DFT results

| crystal | space group | system | functional | remark | E$_{vac}$ − E$_{VBM}$ [eV] | experiment |
|---|---|---|---|---|---|---|
| O3-KCrS$_{2}$ | - | (11$\bar{2}$0) slab, 7.2 Å thick film | r²SCAN | - | 3.8 | - |
| ZnAl$_{2}$P$_{2}$I$_{2}$ | Fmm2, no. 42 | ultrathin sheet, 1 ML | LDA | doubtful | 5.1 | - |
| HfSn$_{3}$S$_{8}$ | C2/m, no. 12 | ultrathin sheet, 2-layer slab | rev-vdW-DF2 | - | 6.8 | - |
| AgGaS$_{2}$ | - | (110) slab, about 8 Å thick, orientation given in the ordered crystal's axes, with tellurium in place of the outermost sulfur | r²SCAN | - | 5.8 | - |
| ZrSn$_{2}$S$_{6}$ | - | neutral Sn monovacancy in a sheet, 27-site supercell | SCAN | doubtful | 6.5 | - |
| CsBiF$_{6}$ | R$\bar{3}$, no. 148 | (11$\bar{2}$0) slab, 8.2 Å thick film | GGA-PBE | - | 9.6 | - |
| PbSnO$_{2}$ | P4/nmm, no. 129 | ultrathin sheet, 3-layer slab | PBE+D3(BJ) | doubtful | 3.4 | - |
| Al$_{3}$Sb$_{2}$As | P3m1, no. 156 | (11$\bar{2}$0) slab, 8.6 Å thick film | HSE06@PBE | - | 5.3 | - |
| GeBiSbTe4 | R3m | sheet, 1 layer | optB86b-vdW | doubtful | 5.3 | - |
| LiOH | P4/nmm | sheet, 4 layers | LDA | - | 5.0 | - |
| rhombohedral LaOF | - | (0001) slab, 6.7 Å thick film | HSE06@PBE | - | 6.7 | - |
| AgHF2 | R-3m | (11-20) surface, 3.7 Å film | LDA | - | 6.7 | - |
| anatase-type SnO$_{2}$ | I4$_{1}$/amd, no. 141 | (100) slab, 8.0 Å thick film | r²SCAN | - | 7.1 | SnO2 (P42/mnm): ionisation energy = 8.6 eV |
| Ga2TeSe | - | sheet | LDA | doubtful | 5.7 | - |
| CdZn$_{2}$Se$_{3}$ | P3m1, no. 156 | (11$\bar{2}$0) slab, 4.2 Å thick film | HSE06@PBE | - | 6.5 | - |
| zinc-blende CdSe | F$\bar{4}$3m, no. 216 | (110) slab, 8.8 Å thick film | WC | - | 5.8 | CdSe (wurtzite, P63mc): ionisation energy = 6.62 eV ((110) face, photothreshold) |
| ordered InTe$_{0.5}$Se$_{0.5}$ | R3m, no. 160 | ultrathin sheet, 2-layer slab | PW91 | doubtful | 5.1 | - |
| In$_{2}$AlP$_{2}$Sb | Imm2, no. 44 | (100) slab, 8.4 Å thick film | GGA-PBEsol | - | 5.0 | - |
| Bi$_{2}$Te$_{2}$Se | R$\bar{3}$m, no. 166 | ultrathin sheet, 1 ML | r2SCAN+D3(BJ) | - | 5.6 | - |
| ordered Bi$_{2}$S$_{0.5}$Se$_{2.5}$ | C2/m, no. 12 | ultrathin sheet, 1 ML | HSE06@PBE | - | 6.2 | - |
| WMo$_{2}$S$_{6}$ | Cm, no. 8 | ultrathin sheet, 3-layer slab | optB88-vdW | doubtful | 5.4 | - |
| tetragonal ZrO$_{2}$ | - | (100) slab, 9.1 Å thick film | r²SCAN | - | 5.3 | - |
| ordered In$_{0.2}$Ga$_{0.2}$Al$_{0.6}$As | R3m, no. 160 | (11$\bar{2}$0) slab, 8.2 Å thick film | PW91 | - | 5.2 | - |
| ordered AlSe$_{0.5}$S$_{0.5}$ | R3m, no. 160 | ultrathin sheet, 3-layer slab | PBE+D3(BJ) | doubtful | 5.6 | - |